Calculated properties

[DFT-HSE06] ordered In0.4Al0.6As (space group No. 119): a = 4.132 angstrom, cell parameter along the c axis = 29.28 angstrom, crystal density = 4.553 g/cm3, avg. NN distance r_NN = 2.504 angstrom, minimum distance from As to its nearest neighbors = 2.474 angstrom, longest As–X distance (X = first-shell neighbor) = 2.617 angstrom
[PET-OMat-S (machine-learned potential)] MnSi4 (space group No. 139): Γ-point frequency of the computational cell's topmost phonon branch = 414.3 cm^-1
[r²SCAN+SOC] Ti3RuAl2N2 (space group P3m1): near-Fermi-level density of states (DOS, window half-width ≈ 0.2 eV) = 0.613 states/eV per atom
[rVV10] CsH2I (space group Pmmn): frequency of the lowest Γ-point optical mode (negative values denote imaginary frequencies) = -185.5 cm^-1
[HSE12s] Mo2TiTe6 (space group No. 148): calculated energy band gap = 0.00 eV
[DFT-HSE06] ordered MgAgGaSe1.5S1.5 (space group No. 1): Γ-point frequency of the computational cell's topmost phonon branch = 389.3 cm^-1, enthalpy of mixing ΔH_mix from the Cm end members MgAgGaSe3 and MgAgGaS3 = 5.085 meV/atom
[PBE0] ordered MgS0.25Te0.75 (space group No. 8), +1% biaxial strain parallel to (001): calculated energy band gap = 3.34 eV
[MACE-MPA-0 (machine-learned potential)] BaAuInGe2 (space group No. 107): volume per atom = 25.5 Å3/atom
[r²SCAN+SOC] CaPdAuZn (space group No. 160): formation energy = -0.62 eV/atom
[r²SCAN+rVV10] Ta5Cr (space group No. 12): volume per atom = 16.8 Å3/atom
[DFT-r2SCAN] CaPd2Sn (space group No. 166): a = 4.596 angstrom, cell parameter along the c axis = 13.94 angstrom, crystal density = 7.258 g/cm3, avg. NN distance r_NN = 2.758 angstrom
[DFT-PBEsol] Sc2ZrInN (space group No. 123): volume per atom = 17.4 Å3/atom
[DFT-HSE06] HfAu3 (space group No. 139): formation energy = -0.43 eV/atom
[SOGGA] EuMn2Sb2 (space group No. 164) (remark: not the ground state): formation energy = -0.15 eV/atom
[DFT-HSE06] YScPd2 (space group No. 225): formation energy = -1.01 eV/atom
[DFT-r2SCAN] Sc2V2O7 (space group C2/m): a = 6.251 angstrom, unit-cell edge length b = 8.914 angstrom, cell parameter along the c axis = 5.091 angstrom, crystal density = 3.611 g/cm3, avg. NN distance r_NN = 1.841 angstrom, β angle of the conventional unit cell = 99.97 degrees